r²SCAN+rVV10//rev-vdW-DF2 predicts that the reaction SiH4* + F* → SiH3* + HF* on Si-terminated hexagonal MoSi2(10-11) (remark: the same calculation in rev-vdW-DF2 missed its lab check) has a transition-state energy relative to the separately adsorbed reactants of 1.68 eV.
optB88-vdW//rev-vdW-DF2 predicts that Ru(CH₂CHCHCH₂)(CO)₃* + O* -> Ru(CO)₃* + CH₂CHCHCH₂O* on Ru (0001) (remark: the same calculation in rev-vdW-DF2 missed its lab check; the saddle is only one stage's, and another may be higher; a much lower path may exist; DFT didn't follow the whole path) has a transition-state energy relative to the separately adsorbed reactants of 2.71 eV.
rev-vdW-DF2 gives the reaction of Al(CH₃)* with H* forming Al* and CH₄* on Al/Sc-terminated Al₃Sc(111) (remark: this method missed its lab check) a transition-state energy relative to the separately adsorbed reactants of 2.08 eV.
r²SCAN+rVV10//rev-vdW-DF2 gives the reaction AlH(CH3)2F* + TiF3* → Al(CH3)2F* + TiHF3* on Al-terminated γ-TiAl(110) (remark: the same calculation in rev-vdW-DF2 missed its lab check; the energy of spin polarization is rev-vdW-DF2's; a lower minimum lies just before the saddle; the slab's lower magnetic state isn't used; the top lies below the separated reactants or products) a transition-state energy relative to the separately adsorbed reactants of -0.53 eV.
rev-vdW-DF2 predicts that the PtF₂(a) + H(a) → PtF(a) + HF(a) step at the silicon-terminated (011) plane of PtSi (indexed with b < a < c) (remark: this method missed its lab check; a lower minimum lies just before the saddle; only an estimate, as no saddle converged; further bonds break past the saddle) has a transition-state energy relative to the separately adsorbed reactants of 0.93 eV.
rev-vdW-DF2 gives the reaction Si3H8* + Cl* → SiH3SiH2SiH2* + HCl* on Si-terminated C54-TiSi2(111) precovered with 10.3 Cl per nm² (1.36 nm² cell) (remark: this method missed its lab check on clean surfaces' barriers; the surface itself rearranges; the layer rearranges into a lower form than its reference; an adsorbed state may be short-lived; it may split as it lands; the layer has a lower arrangement that the search missed; the barrier may be too high, as the path starts above the reactants' lowest state; may include a further rebuilding of the surface) a transition-state energy relative to the separately adsorbed reactants of 3.00 eV.
RPBE//rev-vdW-DF2 predicts that the surface step RhH* + H* → Rh* + H₂* on the Rh(111) surface has a transition-state energy relative to the separately adsorbed reactants of 0.70 eV.
optB88-vdW//rev-vdW-DF2 gives MoOF₄* + SiH₃* → MoOF₃* + SiH₃F* on Mo(110) (remark: the same calculation in rev-vdW-DF2 missed its lab check) a transition-state energy relative to the separately adsorbed reactants of 0.46 eV.